Computed values

With r2SCAN+U shifted to the HSE06 gap, we obtain for Cr₂OCl₂ (Fddd, No. 70) a refractive index at 589 nm (along a) of 1.96, a refractive index at 589 nm (along b) of 1.95 and a refractive index at 589 nm (along c) of 1.98.

Calculations on BaPd₆Sb₄ (P6̄m2, No. 187) with DFT (r2SCAN) yield a shear modulus of 31.1 GPa, a Young's modulus of 85.1 GPa, a Poisson ratio of 0.37, a density of 9.37 g/cm³, a hydrostatic bulk modulus of 109 GPa and a universal anisotropy index of 0.16.

Calculations on Eu-151 Mossbauer data on Cs₂EuCl₅ (Pnma, No. 62) with r2SCAN+rVV10 yield an isomer shift against EuF3 (Eu) of 0.6 mm/s.

Calculations on PdPaF6 (P-1) with r2SCAN+rVV10 yield a hole mass (at 20° from b) of 37 m_e.

Calculations on Ag₂S (Ama2, No. 40) with DFT (r2SCAN) yield a hole mass (along b) of 0.34 m_e, a hole mass (along c) of 0.74 m_e and a hole mass (along a) of 3.3 m_e. Measurements on Ag2S (α, monoclinic, P21/c) find a hole mass of 7.8 m_e (density-of-states). Measurements on Ag2S (β) find a hole mass of 0.23 m_e.

With DFT (r2SCAN), we obtain for Sc₃HfGeSi₇ (Pmm2, No. 25) a states at the Fermi level per eV per atom of its element (Sc 3d) of 0.45, a states at the Fermi level per eV per atom of its element (Hf 5d) of 0.38, a states at the Fermi level per eV per atom of its element (Ge 4s) of 0.013, a states at the Fermi level per eV per atom of its element (Ge 4p) of 0.18 and a states at the Fermi level per eV per atom of its element (Si 3p) of 0.19.

Calculations on Np-237 Mossbauer data on NpSnCl₆ (R3̄, No. 148) with DFT (r2SCAN) yield an isomer shift against NpAl2 (Np) of -3 mm/s.

With r2SCAN+rVV10, we obtain for RbAg3ZrS4 (P-43m) an electron density of states mass of 0.35 m_e, an effective density of conduction states at 300 K of 5.1e+18 per cm³, a distance to the next conduction band of 1.28 eV, a hole mass of 0.94 m_e, a hole density of states mass of 2.3 m_e and an effective density of valence states at 300 K of 8.8e+19 per cm³.

Calculations on Sr₂Ag(AsO₄)₂ (C2/m, No. 12) with DFT (r2SCAN) yield a field gradient Vzz (As) of 5.80 ×10²¹ V/m², a field gradient's asymmetry (As) of 0.86, a quadrupole coupling size (As) of 43.6 MHz and a highest NQR line (As) of 24.3 MHz.

Calculations on La₄ZnTe₃ (Cmmm, No. 65) with r2SCAN+rVV10 yield an elastic constant (C44) of 13.7 GPa, an elastic constant (C55) of 57.9 GPa and an elastic constant (C66) of 16.7 GPa.

With r2SCAN+rVV10, we obtain for Np-237 Mossbauer data on NpO₂(SeO₃) (P2₁/m, No. 11) an isomer shift against NpAl2 (Np) of -43 mm/s.

Calculations on Li2In2SiSe6 (Cc) with r2SCAN+rVV10 yield a mean Bader basin volume (Li) of 4.1 Å³, a mean Bader basin volume (In) of 19.8 Å³, a mean Bader basin volume (Si) of 7.6 Å³ and a mean Bader basin volume (Se) of 36.9 Å³.